First-principles data

r2SCAN+rVV10 predicts that an unsupported 8-cation-layer Hf0.5Zr0.5O2 (100) slab cleaved from the tetragonal P42/nmc phase (indices based on a 3.6 × 3.6 × 5.2 Å unit cell, alternating Hf/Zr layers, 3 substitution(s) of 2 F for one O per 37 Å² on each side) (remark: not checked against measurements; it may have no barrier to the lower form; only metastable) has a deviation of the cation interplanar spacing d_7,8 from its bulk value (planes indexed from the higher-vacuum-level surface) of -4.7 %.
r2SCAN+rVV10 predicts that a free-standing ZrO2 slab (parent phase: polar orthorhombic Pca21, orientation: (101), cation layers: 8) (polar axis along c, uptake of 1 HCl per face per 37 Å² cell, face polarity as cut) (remark: not checked against measurements; the film left that phase as it relaxed, and what it became depends on the search) has a Δd_7,8/d_bulk (cation layers counted from the positive-polarization face) of -15.3 %.
r2SCAN+rVV10 predicts that an unsupported 12-cation-layer HfO2 (100) slab cleaved from the tetragonal P42/nmc phase (clean slab, indexed to a 3.6 × 3.6 × 5.2 Å bulk cell) (remark: this method missed its lab check; it may have no barrier to the lower form; only metastable) has a deviation of the cation interplanar spacing d_7,8 from its bulk value (planes indexed from the higher-vacuum-level surface) of -10.2 %, a deviation of the cation interplanar spacing d_8,9 from its bulk value (planes indexed from the higher-vacuum-level surface) of 17.8 %, a deviation of the cation interplanar spacing d_9,10 from its bulk value (planes indexed from the higher-vacuum-level surface) of -20.4 %, a deviation of the cation interplanar spacing d_10,11 from its bulk value (planes indexed from the higher-vacuum-level surface) of 34.9 % and a deviation of the cation interplanar spacing d_11,12 from its bulk value (planes indexed from the higher-vacuum-level surface) of -33.5 %.